First-principles data

1. Ta8HfVB12 [C2/m]: SevenNet-0 (machine-learned potential) heat of formation -0.82 eV atom⁻¹
2. In5GaSe6 [Cm]: rev-vdW-DF2 heat of formation -0.49 eV atom⁻¹
3. BaSrScTiO6 [F-43m]: AM05 heat of formation -2.96 eV atom⁻¹
4. Ba2ZnBi2 [Ibam]: r²SCAN+D3(BJ) heat of formation -0.93 eV atom⁻¹
5. Ba3SrZn8Al2Sn6 [Fmm2]: PET-MAD-S 1.6 (machine-learned potential) heat of formation -0.43 eV atom⁻¹
6. Ti4VBi2 [I4/mcm]: DFT (PBEsol) heat of formation -0.22 eV atom⁻¹
7. ScTi3AsP [Amm2]: PET-OMAD-S (machine-learned potential) heat of formation -1.06 eV atom⁻¹
8. InAlGa3BP6 [Cm]: MACE-MPA-0 (machine-learned potential) heat of formation -0.26 eV atom⁻¹
9. Zr2VSe6 [R-3]: r²SCAN+D3(BJ) heat of formation -1.28 eV atom⁻¹
10. WRh2Cu [I4/mmm]: r²SCAN+SOC heat of formation -0.16 eV atom⁻¹
11. chromium monosilicide [P4/nmm]: DFT-LDA (remark: doubtful: it includes the strain energy of another functional's geometry) heat of formation -0.33 eV atom⁻¹; vs measured: CrSi (P213): formation enthalpy -53.3 kJ/mol (298 K, Knudsen effusion mass spectrometry)
12. Mn2Pt3Ni5 [P4/mmm]: SevenNet-0 (machine-learned potential) heat of formation -0.07 eV atom⁻¹
13. Nb5Ir4Pd [P4/mmm]: PET-OMAD-S (machine-learned potential) heat of formation -0.48 eV atom⁻¹
14. MgSc2Zn [P4mm]: r²SCAN-L (remark: doubtful: it includes the strain energy of another functional's geometry) heat of formation -0.13 eV atom⁻¹
15. lead sulfide [P63/mmc]: DFT (PBEsol) heat of formation -0.49 eV atom⁻¹; vs measured: PbS (galena, Fm-3m): formation enthalpy -24 kcal/mol (298 K)
16. MgCd2HgTe4 [R3m]: DFT (PBEsol) heat of formation -0.43 eV atom⁻¹
17. Ru3CuAl2 [P-3m1]: r²SCAN+D3(BJ)-ATM (remark: doubtful: it includes the strain energy of another functional's geometry) heat of formation -0.31 eV atom⁻¹
18. RhAuCuZn [F-43m]: r2SCAN meta-GGA heat of formation -0.21 eV atom⁻¹
19. La2BiSbO4Te2 [Amm2]: MACE-MPA-0 (machine-learned potential) heat of formation -2.04 eV atom⁻¹
20. silver zinc phosphate [I-4]: WC heat of formation -1.57 eV atom⁻¹
21. Nb2TiGe2 [P4/mbm]: SevenNet-0 (machine-learned potential) heat of formation -0.55 eV atom⁻¹
22. Ti2CAs [P63/mmc]: DFT (PBEsol) heat of formation -0.99 eV atom⁻¹
23. TaSn2S6 [C2/m], ultrathin sheet, 1-layer slab: BEEF-vdW (remark: doubtful: it includes the strain energy of another functional's geometry) heat of formation -0.56 eV atom⁻¹
24. KScO2 [P63/mmc]: HSE06 hybrid DFT heat of formation -2.88 eV atom⁻¹